Computed values

We ran DFT-LDA on wurtzite GaN with Gd on 8.33% of the cation sites ((0001) film at -2% biaxial strain, one quasi-random Ga44Gd4N48 cell, single domain) (remark: the same calculation in r2SCAN+rVV10 missed its lab check) and found that its substrate-clamped piezoelectric constant d33,f in the out-of-plane direction is 1.96 pm/V.
We ran optB88-vdW//rev-vdW-DF2 on atomic H adsorbed on Ru(0001) precovered with 9.8 O per nm² (1.02 nm² cell) (remark: the same calculation in rev-vdW-DF2 missed its lab check on clean surfaces) and found that its formation energy E_f with respect to gaseous H₂ is -0.13 eV and its weakening of adsorption relative to the clean surface (positive if weaker) is 0.42 eV.
When a C vacancy near the interface of SiO2 on 4H-SiC(1-100) (5.6 Å into the 4H-SiC from interface 1, at a site bonded to 4 Si) is calculated with r²SCAN (remark: one site in one model; a metastable level in HSE06; not converged with the cell's size; an unsure charge correction; the same calculation in HSE06 missed its lab check), the Fermi level above the 4H-SiC VBM at which charge states 0 and -2 have equal formation energy is 1.87 eV, the Fermi level above the 4H-SiC VBM at which charge states -1 and -2 have equal formation energy is 1.53 eV and the Fermi level above the 4H-SiC VBM at which charge states -2 and -3 have equal formation energy is 2.04 eV.
When the Si-S complex formed by replacing two Cu atoms with one Si and one S in copper (space group Fm3̄m, #225) (108-site supercell) is calculated with r²SCAN, the pair separation r(Si–S) for the most stable structure identified is 3.79 Å.
When the band of the C-N stretch of N bonded to C and Mo (mixed with the skeletal bend at C bonded to three C and N; Mo-N stretch of N bonded to C and Mo; one mode per cell) at the reacting site after the step O-H* + Mo(NtBu)2(NMe2)2 → O-Mo(NtBu)2(NMe2)* + HNMe2 on α-cristobalite SiO₂(101) slab bearing 4.9 single silanols (≡Si-OH) per square nanometer of surface (1.6 nm² cell) is calculated with r²SCAN+rVV10 (remark: such values missed their lab check in r2SCAN+rVV10; the product may have lower forms), the ω_harm is 1261 cm^-1 and the harmonic wavenumber after deuteration (H → D) is 1262 cm^-1.
When the CH₃CH₂CH₂C adsorbate on the Si termination of hexagonal MoSi₂(101̄1) is calculated with rev-vdW-DF2, the total net Bader charge summed over the adsorbate atoms is -1.50 e, the work function change upon adsorption at one adsorbate per 1.07 nm² is -0.29 eV and the highest harmonic vibrational frequency of the adsorbate is 3003 cm^-1.
We ran r²SCAN+rVV10 on w-GaN with 25% Sc on the cation sublattice, ordered as complete columns parallel to c (stress-free, Ga36Sc12N48 cell, single domain) (remark: this method missed its lab check) and found that its d33 is 7.5 pm/V, its d31 is -3.1 pm/V, its d15 is -3.5 pm/V and its clamped-film piezoelectric coefficient d33,f along c is 4.89 pm/V.
We ran TASK on r²SCAN geometries on β-Ga2O3 (C2/m) with Tl on 4.17% of the Ga sites (1.6×10²¹ cm⁻³) (periodic array of neutral dopants, site beside 6 O, at the undoped r2SCAN lattice, site symmetry m, no spin-orbit coupling) (remark: not checked against measurements) and found that its energy shift on doping of the lowest component of the split conduction band minimum is -0.273 eV, its unfolded spectral weight of the lowest component of the split conduction band minimum is 91 %, its energy shift on doping of the second-lowest component of the split conduction band minimum is 1.504 eV and its Bloch spectral weight of the next-to-lowest level of the split CB edge is 8 %.
We ran transition-state theory on CCSD(T)//PBE0-D3(BJ) on the gas-phase reaction TiCp(OMe)3 + H2O → Ti(OH)(OMe)3 + CpH (remark: not checked against measurements; the barrier from the reactants' complex may be much higher) and found that its common logarithm of the pseudo-unimolecular rate constant in s⁻¹ at 200 °C with the co-reactant at 100 Pa is -7.9, its common logarithm of the pseudo-unimolecular rate constant in s⁻¹ at 300 °C with the co-reactant at 100 Pa is -6.1 and its common logarithm of the pseudo-unimolecular rate constant in s⁻¹ at 400 °C with the co-reactant at 100 Pa is -4.8.
When the gas-phase dissociation GaMe3(OH2)⁺ → GaMe3⁺ + H2O is calculated with ωB97M-V//ωB97X-D3(BJ) (remark: not checked against measurements), the fragmentation energy at 0 K is 1.04 eV.
When the attack of aqueous F⁻, accompanied by NH₄⁺, on SiO₂ (modeled by the Si(OSiH₃)₃-OH cluster) with rupture of the Si–O bond (3 further explicit waters, etchant at 1 mol/L, its parts already together, associative path) is calculated with r²SCAN-D4/SMD//B3LYP-D4 (remark: this method missed its lab check; the change with temperature is unreliable), the decadic logarithm of the Eyring–Polanyi rate per bond in s⁻¹ at 80 °C with the pre-formed etchant complex at 1 mol dm⁻³ is 1.5.
We ran r²SCAN-D4/SMD//B3LYP-D4 with no outer waters and a literature proton hydration energy on the ionization equilibrium [Ni(C₂H₇O₇P₂)(H₂O)₅]⁺ ⇌ H⁺ + [Ni(C₂H₆O₇P₂)(H₂O)₄] + H₂O in aqueous media (ligand, in any protonation state: 1-hydroxyethane-1,1-diphosphonate) (remark: the same calculation in ωB97M-V/SMD missed its lab check; the method's mean absolute error on like measurements is 4.0 log units) and found that its pK_a at 25 °C is -4.7.
We ran B3LYP-D4/C-PCM on the aqueous cleavage of the Si-N bond of SiCl(OH)2-NHSiH3 (a cluster model of nitride with leftover Cl) by water (helped by H3PO4) (3 further explicit waters, etchant at 1 mol/L, associative path) (remark: this method missed its lab check; ωB97M-V's Si-N barriers are far below those from measured etch rates) and found that its free-energy increase ΔG at 25 °C between the two states identified by ωB97M-V as setting the barrier is 48.1 kJ mol⁻¹.
When an Au substitutional on Hf (AuHf) in m-hafnium oxide is calculated with HSE (remark: a charge may not be stable), the zero-phonon line energy E_ZPL for capture of a hole by the defect with charge -2 is 3.37 eV, the relaxation energy for hole capture in charge state -2 is 1.28 eV, the avg. phonon energy (h⁺ capture at q = -2) is 64 meV, the lower limit of the Huang-Rhys parameter for hole capture at q = -2 is 19.9, the classical activation energy for non-radiative capture of a hole by the defect with charge -2 is 0.85 eV and the luminescence band maximum for radiative capture of a hole by the defect with charge -2 is 2.09 eV.
When a vacuum-separated ZrO₂ (100) slab containing 4 cation planes and constructed from the antipolar orthorhombic structure (space group Pbca) (indexed on a 10.1 × 5.3 × 5.1 Å cell, bare) is calculated with r²SCAN+rVV10 (remark: not checked against measurements), the mean cation Bader charge QB in cation layer 1 from the surface, averaged over the upper and lower faces is 2.59 e and the mean cation Bader charge QB in cation layer 2 from the surface, averaged over the upper and lower faces is 2.67 e.
We ran HSE06//r²SCAN+rVV10 on the reaction O(surface) + F2(g) → 2 F(surface) + 1/2 O2(g) on rearranged form of fluorinated β-Ga2O3(010), with terminal F and bridging F, after replacing 1.5 O per nm² by 2 F each (1.37 nm² cell) (remark: not checked against measurements) and found that its mean energy of reaction for building up this coverage from zero is -4.01 eV.
We ran RPBE//rev-vdW-DF2 on Nb(CH₃)₂Cl(a) → Nb(CH₃)Cl(a) + CH₃(a) at the Si-terminated NbSi₂(101̄2) surface (remark: this method puts whole depositions too far uphill; the surface itself rearranges) and found that its energy change of the surface reaction, each species adsorbed on its own is -0.80 eV.
When the gas-phase reaction AlH2 → AlH + H is calculated with PBE0-D3(BJ), the Al-H bond length to the leaving ligand in the reactant is 1.601 Å, the total bond order to the leaving ligand (Wiberg-Mayer analysis) is 0.94, the relaxed stretching force constant of the bond being broken is 193 N/m, the Bader fragment charge of the leaving ligand before dissociation is -0.72 e and the unrelaxed electronic dissociation energy is 223 kJ mol⁻¹.
We ran optB88-vdW//r²SCAN+rVV10 on the reaction PH2(tBu) → C4H10P* + H* (by P-H scission, with the H going to the surface's N or O, opening one of the surface's Si-N bonds; PH2(tBu) = (tert-butyl)phosphine) on amorphous Si₂N₂O functionalized with NH₂ at 1.7/nm², OH at 3.4/nm² and NH at 3.4/nm² (1.18 nm² cell) (remark: r2SCAN+rVV10 missed its lab check on barriers; its edge-sharing tetrahedra may be unusually reactive; one patch of a glass that a learned potential made; the slab has a lower form) and found that its ΔE‡ (from the adsorbed state) is 1.86 eV and its saddle-point energy relative to the isolated reactants is 1.22 eV.
When gaseous [CdEt2]2 is calculated with PBE0-D3(BJ), the magnitude of the dipole moment is 0.06 D, the highest occupied molecular orbital eigenvalue, ε_HOMO is -6.32 eV, the calculated HOMO-LUMO energy gap is 5.52 eV, the zero-point vibrational energy (ZPVE) is 677.3 kJ mol⁻¹, the S°_298 is 585 J/(mol K) and the harmonic ν̃ of the most intense IR band is 3019 cm^-1.
When a surface Ti atom (bonded to 5 N, and to O of the adsorbate; 0.1 Å below the adsorbate-free surface's top heavy atom; one of 2 alike) beside intact adsorbed hexafluoroacetylacetone (enol) on bare TiN (100) substrate (coverage 0.86 per nm²) is calculated with RPBE ΔSCF on r²SCAN+rVV10 geometries (remark: its lab check passed, but had no case like this; its calibration, in a metal, may not carry over; at best metastable, as a reacted form is lower), the binding energy Eb of the titanium 2p3/2 level with respect to the Fermi energy after calibration to one experimental line is 454.98 eV.
When interstitial H near the interface of monoclinic HfO2(001) on amorphous SiO2 (1.5 Å into the amorphous SiO2 from interface 1, bonded to 1 O at charge +1, bonded to 1 Si at charge -1, Fermi level at the VBM of monoclinic HfO2, against H2 molecules) is calculated with HSE (remark: one site in one model; not checked against measurements), the formation energy, charge state +1 is -3.53 eV and the formation energy, charge state -1 is 4.66 eV.
We ran transition-state theory on r²SCAN+rVV10 on tetrakis(dimethylamido)molybdenum adsorbed on amorphous Ta₂O₅ with 4.7 OH/nm² (1.27 nm² cell, gas at 10 Pa) (remark: not checked against measurements; one patch of a glass that a learned potential made; the slab has a lower form) and found that its common logarithm of the fraction of sites occupied by the intact molecule at equilibrium at 250 °C, disregarding reactions is -4.9.
We ran r²SCAN+rVV10 on ferroelectric orthorhombic (Pca2_1) Hf₀.₅Zr₀.₅O₂ with 1.56% uncompensated oxygen vacancies (per O site) ((111) film at 0% biaxial strain, one quasi-random Hf16Zr16O63 cell, single domain, axis 1 the long one and 3 along the polarization as counted from fluorite) (remark: not checked against measurements) and found that its 33 component of the piezoelectric stress tensor e is -1.68 C m⁻², its 31 component of the piezoelectric stress tensor e is -1.52 C m⁻², its 32 component of the piezoelectric stress tensor e is -1.62 C m⁻², its 15 component of the piezoelectric stress tensor e is -0.22 C m⁻² and its 24 component of the piezoelectric stress tensor e is 0.68 C m⁻².
We ran ωB97X-D3(BJ) on the activated complex in the gas-phase reaction between MoOCl₄ and Si(OH)(OSiH₃)₃ yielding MoO(OH)Cl₃ and SiCl(OSiH₃)₃ (singlet path; second reactant: a molecular model of a lone silanol; surface modeled: silica) and found that its length of the developing silicon–chlorine bond is 2.30 Å and its Mayer bond index for the forming Si-Cl bond is 0.65.
When Ag on Si's site in β-Si3N4 (space group P63/m) (charge -3, atom: N with 2 Si at 1.62 Å and 1 Ag at 2.24 Å, 2.2 Å from the defect) is calculated with r²SCAN ΔSCF (remark: such values missed their lab check), the N 1s XPS chemical shift vs. the equivalent site in the defect-free crystal is -3.58 eV, the N 1s core-level shift with respect to the site-averaged pristine bulk value is -3.88 eV, the initial-state contribution to the N 1s core-level shift relative to the same site in the perfect crystal is -3.37 eV and the final-state term of the N 1s CLS (referenced to the equivalent site in the defect-free bulk) is -0.21 eV.
When the etch step F2(g) → F (on a further Ge and a further Ge) + F (on the site's neighbour Ge), with the surface's Ge-Ge parted (the first reaction of F2 near the Ge-Ge dimer bond of (*Ge)2(*GeF)GeF) on Ge(100)-(2×1), with one F on each dimer atom (1.28 nm² cell) is calculated with RPBE//r²SCAN+rVV10 (remark: not checked against measurements), the ΔE_ads prior to reaction (< 0 when bound) is 0.20 eV and the reaction energy from separated reactants to product is -4.76 eV.
We ran HSE on F at a substitutional site (FC) in cubic diamond (carbon) (charge -2, spin 1/2, about Cs symmetry, nucleus: C with 4 C at 1.46 to 1.55 Å, 1.46 Å from the atom with the most spin) and found that its isotropic HFCC for ¹³C is -26.2 MHz, its anisotropic ¹³C HFC A_aniso (A∥ = A_iso + 2A_aniso) is 1.02 MHz, its spin-up minus spin-down electron count in the atom's Voronoi cell is -0.007 electrons, its s-projected spin magnetization within the atom's PAW sphere is -0.004 electrons and its PAW-sphere p spin population of the atom is -0.018 electrons.
We ran r²SCAN ΔSCF on HSE06 geometries on an Al atom (bonded to 4 N at 1.85 to 1.92 Å; 0.8 Å into the Al0.25Ga0.75N from the interface at the metal face (0001) of Al0.25Ga0.75N) in a stack of Si3N4 on the polar faces of Al0.25Ga0.75N (remark: atoms' shifts narrowly missed their lab check; one small model of the interface; the frozen core made Al's shifts 12% off in test molecules) and found that its Al 2p CLS vs. mean BE inside Al₀.₂₅Ga₀.₇₅N is -0.09 eV.
When the Rh vacancy at the 60° 1/2⟨110⟩ dislocation in rhodium (space group Fm3̄m, #225) (Burgers vector 1/2⟨110⟩, line along ⟨110⟩, glide plane (111), one defect per 8.0 Å of line) is calculated with GGA-PBEsol, the distance of the lowest-energy site from the dislocation core centre is 3.1 Å and the excess Voronoi volume of its most stable site in the clean dislocation core is -2.5 %.
When cobalt disilicide (space group Fm3̄m, #225) (fluorite-type structure, under a constant hydrostatic pressure of 8 GPa, in tension along [100], other stresses relaxed, stress and strain counted from the hydrostatic state) is calculated with r²SCAN (remark: run without spin, though a magnetic state lies lower at the highest stress; past the first instability in r2SCAN), the interatomic distance for the most elongated Si–Si neighbor pair under 60% tensile strain is 4.198 Å, the interatomic distance for the most elongated Si–Si neighbor pair under 62.5% tensile strain is 4.263 Å, the interatomic distance for the most elongated Si–Si neighbor pair under 65% tensile strain is 4.329 Å, the interatomic distance for the most elongated Si–Si neighbor pair under 67.5% tensile strain is 4.395 Å and the interatomic distance for the most elongated Si–Si neighbor pair under 70% tensile strain is 4.460 Å.
We ran r²SCAN + transition-state theory with a kT/h prefactor on a dangling bond of N3≡Si• type near the Si₃N₄ interface with both polar faces of GaN (5.1 Å into the amorphous Si3N4 from interface 2, the N face, (000-1), of GaN against Si3N4, total charge 0, reaction: Si-H + HF → Si-F + H2) (remark: one path at one site in one model; not checked against measurements) and found that its log10(k_forward [s⁻¹]), ZPE included, at 125 °C is -6.9, its log10(k_forward [s⁻¹]), ZPE included, at 400 °C is 1.4, its common logarithm of the zero-point-corrected back-reaction rate in s⁻¹ at 125 °C is 5.2 and its common logarithm of the zero-point-corrected back-reaction rate in s⁻¹ at 400 °C is 8.6.